gas-phase reaction TeI2 + NH3 → TeI(NH2) + HI / CCSD(T)//PBE0-D3(BJ) (remark: not checked against measurements) / reaction enthalpy at 298 K 81.9 kJ/mol
the gas-phase oxidative addition RuH2(PF3)3 + H2 → RuH4(PF3)3 / PW6B95-D3(BJ)//ωB97X-D3(BJ) (remark: the same calculation in ωB97M-V missed its lab check on transition metals' reaction enthalpies; a species has a lower, rearranged form) / enthalpy of reaction at 298 K -41.5 kJ/mol
gas-phase reaction AlH3 + H2O → AlH2(OH) + H2 / ωB97M-V//PBE0-D3(BJ) (remark: not checked against measurements) / reaction enthalpy at 298 K -128.1 kJ/mol / Gibbs energy change on reaction at 298 K and 1 bar -124 kJ/mol / Gibbs energy change on reaction at 500 K and 1 bar -122 kJ/mol / Gibbs energy change on reaction at 700 K and 1 bar -122 kJ/mol
gas-phase reaction Cr(hfac)3 + H2O → Cr(OH)(hfac)2 + Hhfac, hfac: hexafluoroacetylacetonato / ωB97M(2)//PBE0-D3(BJ) (remark: not checked against measurements) / reaction enthalpy at 298 K 148.0 kJ/mol
the gas-phase reaction MoOF4 + SiH(NH2)3 → MoH(O)F3 + SiF(NH2)3, second reactant: a molecular model of a hydride on nitride; surface modeled: silicon nitride / r2SCAN-D4//ωB97X-D3(BJ) (remark: not checked against measurements) / enthalpy of reaction at 298 K -40.0 kJ/mol
gas-phase reaction Ir(EtCp)(CO)2 → Ir(EtCp)(CO) + CO / r2SCAN-D4//PBE0-D3(BJ) (remark: not checked against measurements; a ground state's spin is unsure) / reaction enthalpy at 298 K 297.8 kJ/mol
vapor-phase oxidative addition (OA) step RhCl(CO)2 + SiH4 → RhH(SiH3)Cl(CO)2 / ωB97M-V//ωB97X-D3(BJ) (remark: this method missed its lab check on transition metals' reaction enthalpies) / enthalpy of reaction at 298 K -84.4 kJ/mol / reaction Gibbs free energy (T = 100 °C, p = 1 bar) -31.5 kJ/mol / reaction Gibbs free energy (T = 200 °C, p = 1 bar) -16.8 kJ/mol / reaction Gibbs free energy (T = 300 °C, p = 1 bar) -2.3 kJ/mol / reaction Gibbs free energy (T = 400 °C, p = 1 bar) 12.1 kJ/mol
vapor-phase oxidative addition (OA) step RhCl(CO)2 + H2 → RhH2Cl(CO)2 / ωB97M-V//ωB97X-D3(BJ) (remark: this method missed its lab check on transition metals' reaction enthalpies; a species has a lower, rearranged form) / enthalpy of reaction at 298 K -38.5 kJ/mol / reaction Gibbs free energy (T = 100 °C, p = 1 bar) 6.1 kJ/mol / reaction Gibbs free energy (T = 200 °C, p = 1 bar) 18.5 kJ/mol / reaction Gibbs free energy (T = 300 °C, p = 1 bar) 30.9 kJ/mol / reaction Gibbs free energy (T = 400 °C, p = 1 bar) 43.3 kJ/mol
gas-phase reaction Ge(OEt)4 → Ge(OH)(OEt)3 + C2H4 / ωB97M-V//PBE0-D3(BJ) (remark: not checked against measurements) / reaction enthalpy at 298 K 58.1 kJ/mol / Gibbs energy change on reaction at 298 K and 1 bar 3 kJ/mol / Gibbs energy change on reaction at 500 K and 1 bar -36 kJ/mol / Gibbs energy change on reaction at 700 K and 1 bar -75 kJ/mol
gas-phase reaction Ti(NEtMe)4 + H2 → TiH(NEtMe)3 + HNEtMe / r2SCAN-D4//PBE0-D3(BJ) (remark: not checked against measurements) / reaction enthalpy at 298 K 92.5 kJ/mol
gas-phase reaction Si(CH3)3(OCH3) + Si(O)(OSiH3)3 → Si(CH2)(CH3)2(OCH3) + Si(OH)(OSiH3)3, second reactant: a molecular model of a non-bridging oxygen, which is an Si-O radical; surface modeled: silica / PBE0-D3(BJ)//ωB97X-D3(BJ) (remark: not checked against measurements) / enthalpy of reaction at 298 K -83.0 kJ/mol
vapor-phase oxidative addition (OA) step W(CO)5 + Si2H6 → W(SiH3)2(CO)5 / PBE0-D3(BJ)//ωB97X-D3(BJ) (remark: the same calculation in ωB97M-V missed its lab check on transition metals' reaction enthalpies; the bond is only partly broken in the product) / enthalpy of reaction at 298 K -89.4 kJ/mol
HfCl4 + HCOOH → Hf(HCOO)Cl3 + HCl (gas-phase protonolysis) / ωB97M-V//ωB97X-D3(BJ) (remark: this method missed its lab check on transition metals' reaction enthalpies) / enthalpy of reaction at 298 K -6.9 kJ/mol / reaction Gibbs free energy (T = 100 °C, p = 1 bar) -3.4 kJ/mol / reaction Gibbs free energy (T = 200 °C, p = 1 bar) -2.4 kJ/mol / reaction Gibbs free energy (T = 300 °C, p = 1 bar) -1.5 kJ/mol / reaction Gibbs free energy (T = 400 °C, p = 1 bar) -0.7 kJ/mol
gas-phase reaction Al(OMe)3 + NH3 → Al(NH2)(OMe)2 + MeOH / PBE0-D3(BJ) (remark: not checked against measurements) / reaction enthalpy at 298 K 39.9 kJ/mol / reaction entropy at a temperature of 298 K and a pressure of 1 bar 27 J/(mol K)
the gas-phase ligand exchange NbF5 + SiCl4 → NbClF4 + SiCl3F / PBE0-D3(BJ)//ωB97X-D3(BJ) (remark: not checked against measurements) / enthalpy of reaction at 298 K -20.5 kJ/mol
gas-phase reaction Si(CH3)3(N(CH3)2) + Si(O)(OSiH3)3 → Si(CH2)(CH3)2(N(CH3)2) + Si(OH)(OSiH3)3, second reactant: a molecular model of a non-bridging oxygen, which is an Si-O radical; surface modeled: silica / CCSD(T)//ωB97X-D3(BJ) (remark: not checked against measurements) / enthalpy of reaction at 298 K -94.4 kJ/mol